Computed values

HISS gives Ni incorporated on the Ag sublattice (5-fold site) in trigonal Ag₂HPO₄ (P3₁12, trigonal) (1 out of 6) a theoretical energy of the lowest unoccupied state relative to the highest occupied state of 0.499 eV and a largest local magnetic moment (spin contribution) of 1.762 Bohr magnetons.

HSE06 hybrid DFT predicts that Ag substituting for Ta in Ba2LaTaO6 (C2/m) (1 in 4) has a theoretical energy of the lowest unoccupied state relative to the highest occupied state of 2.086 eV.

GGA-PBEsol predicts that Cu incorporated on the Cd sublattice in tetragonal CdIn₂O₄ (I4₁/amd, tetragonal) (1 out of 4) has a theoretical energy of the lowest unoccupied state relative to the highest occupied state of 0.000 eV.

HSE06 hybrid DFT gives a neutral K vacancy defect (next to 4 Au and 2 I) in tetragonal K₅AuI₄ (I4/mmm, tetragonal) (30-atom host supercell) a theoretical energy of the lowest unoccupied state relative to the highest occupied state of 0.000 eV.

HSE06+D3(BJ) predicts that Cu incorporated on the Te sublattice in hexagonal GaTe (1 out of 16) has a theoretical energy of the lowest unoccupied state relative to the highest occupied state of 0.000 eV.

PBEsol+SOC predicts that Nb incorporated on the Ti sublattice in trigonal TiSnS₂Se₂ (P-3m1, trigonal) (1 out of 4) (remark: doubtful: the moment doesn't fit the electron count, so bands are partly filled on this k-mesh) has a theoretical energy of the lowest unoccupied state relative to the highest occupied state of 0.000 eV.

HSE06+D3(BJ) gives Sb incorporated on the Se sublattice (next to 3 Hf) in monoclinic Hf₃ZrS₄Se₄ (P2/m, monoclinic) (1 out of 8) a theoretical energy of the lowest unoccupied state relative to the highest occupied state of 0.000 eV.

HSE06 hybrid DFT predicts that a neutral Sb interstitial in In7As2Sb5 (P1) (42-atom cell) (remark: doubtful: the step to a band edge, which was taken from another method's bands, may not hold here) has a theoretical energy of the lowest unoccupied state relative to the highest occupied state of 0.161 eV.

HSE06 hybrid DFT gives a neutral Cd-on-Te antisite (site 2 of 7) in Cd6HgTe7 (R3m) (42-atom cell) a theoretical energy of the lowest unoccupied state relative to the highest occupied state of 0.048 eV, a total spin moment m_s of the cell of 0.000 Bohr magnetons and a largest local magnetic moment (spin contribution) of 0.000 Bohr magnetons.

r2SCAN+rVV10 gives Bi incorporated on the Pb sublattice (next to 4 S and 2 Se) in monoclinic PbSnSSe (P2/m, monoclinic) (1 out of 8) a theoretical energy of the lowest unoccupied state relative to the highest occupied state of 0.000 eV.

r2SCAN meta-GGA gives a neutral Fe-on-Ga antisite defect in tetragonal FeGaAl (I4mm, tetragonal) (27-atom host supercell) a theoretical energy of the lowest unoccupied state relative to the highest occupied state of 0.000 eV.

HSE06 hybrid DFT predicts that a neutral Si vacancy (site 7 of 7) in Si11C (Pmm2) (48-atom cell) (remark: doubtful: the moment doesn't fit the electron count, so bands are partly filled on this k-mesh) has a theoretical energy of the lowest unoccupied state relative to the highest occupied state of 0.000 eV, a total spin moment m_s of the cell of 1.5 Bohr magnetons and a largest local magnetic moment (spin contribution) of 0.256 Bohr magnetons.

HSE06 hybrid DFT gives monoclinic FePSe (P2₁/c, monoclinic) (remark: doubtful: the cells may differ in a second way, such as a distortion that only some of them made, so their differences needn't come from the stated change) a theoretical energy of the lowest unoccupied state relative to the highest occupied state of 1.180 eV.

r2SCAN0 predicts that Si incorporated on the O sublattice in rhombohedral Ca₄IrO₆ (R-3c, rhombohedral) (1 out of 24) has a theoretical energy of the lowest unoccupied state relative to the highest occupied state of 1.509 eV, a total spin moment m_s of the cell of 2 Bohr magnetons and a largest local magnetic moment (spin contribution) of 0.575 Bohr magnetons.

GGA-PBEsol predicts that S incorporated on the N sublattice in monoclinic Ga₆NP₂As₃ (Pm, monoclinic) (1 out of 4) has a theoretical energy of the lowest unoccupied state relative to the highest occupied state of 0.000 eV.

r2SCAN+D4 gives a neutral Sb-on-As antisite defect (site 3 of 4) in rhombohedral In₇P₂As₄Sb (R3m, rhombohedral) (42-atom host supercell) a theoretical energy of the lowest unoccupied state relative to the highest occupied state of 0.000 eV.

PBE0 gives a neutral Br vacancy in NbOBrI2 (C2) (30-atom cell) a theoretical energy of the lowest unoccupied state relative to the highest occupied state of 1.117 eV and a total spin moment m_s of the cell of 1 Bohr magnetons.

HSE06 hybrid DFT gives tetragonal MgCu₂SnTe₄ (I-42m, tetragonal) a theoretical energy of the lowest unoccupied state relative to the highest occupied state of 0.901 eV.

HSE06 hybrid DFT gives Zr incorporated on the Ti sublattice in B2 BeTi (1 out of 32) a theoretical energy of the lowest unoccupied state relative to the highest occupied state of 0.000 eV.

r2SCAN+rVV10 gives Sb incorporated on the Sn sublattice in orthorhombic ordered Sn₀.₁₂₅Ge₀.₂₅Si₀.₆₂₅ (Amm2, orthorhombic) (x_Sb = 25%) a theoretical energy of the lowest unoccupied state relative to the highest occupied state of 0.000 eV.

AM05 gives Bi substituting for Te (next to 2 Cd and 2 Mg) in Mg3CdTe4 (P-4m2) (1 in 16) a theoretical energy of the lowest unoccupied state relative to the highest occupied state of 0.000 eV.

B3PW91 gives Rh substituting for Si in Ba3SiO5 (I4/mcm) (1 in 4) a theoretical energy of the lowest unoccupied state relative to the highest occupied state of 2.275 eV, a total spin moment m_s of the cell of 1 Bohr magnetons and a largest local magnetic moment (spin contribution) of 0.560 Bohr magnetons.

RS-DDH predicts that Cu substituting for Pb in PbO (I4/m) (1 in 12) has a theoretical energy of the lowest unoccupied state relative to the highest occupied state of 2.298 eV, a total spin moment m_s of the cell of 1 Bohr magnetons and a largest local magnetic moment (spin contribution) of 0.693 Bohr magnetons.

HSE06 hybrid DFT predicts that Cl incorporated on the Se sublattice (site 2 of 3) in trigonal Cd₈SSe₃Te₄ (P3m1, trigonal) (1 out of 9) has a theoretical energy of the lowest unoccupied state relative to the highest occupied state of 0.000 eV.